First-principles data

Task: estimate the r2SCAN+SOC result for holes in ScO2 [C2/m].
Answer: S at carrier concentration 1e+18 cm⁻³ and T = 300 K 721 uV/K, S at carrier concentration 1e+19 cm⁻³ and T = 300 K 522 uV/K, S at carrier concentration 1e+20 cm⁻³ and T = 300 K 326 uV/K and S at carrier concentration 1e+21 cm⁻³ and T = 300 K 143 uV/K

Q: What does HSE06+SOC give for negative charge carriers (e⁻) in lanthanum gallium oxide [I4/mcm]?
A: The S at carrier concentration 1e+18 cm⁻³ and T = 300 K is -415 uV/K, the S at carrier concentration 1e+19 cm⁻³ and T = 300 K is -226 uV/K and the S at carrier concentration 1e+20 cm⁻³ and T = 300 K is -78 uV/K.

Task: estimate the HSE06+SOC result for hole transport in Ag2SnTe3 (silver tin telluride) [Cmc2_1].
Answer: S at carrier concentration 1e+18 cm⁻³ and T = 300 K 398 uV/K, S at carrier concentration 1e+19 cm⁻³ and T = 300 K 218 uV/K, S at carrier concentration 1e+20 cm⁻³ and T = 300 K 93 uV/K and S at carrier concentration 1e+21 cm⁻³ and T = 300 K 30 uV/K

Q: What does HSE06+SOC give for hole transport in Ga2SiS [I-42d]?
A: The S at carrier concentration 1e+18 cm⁻³ and T = 300 K is 649 uV/K, the S at carrier concentration 1e+19 cm⁻³ and T = 300 K is 451 uV/K, the S at carrier concentration 1e+20 cm⁻³ and T = 300 K is 257 uV/K and the S at carrier concentration 1e+21 cm⁻³ and T = 300 K is 88 uV/K.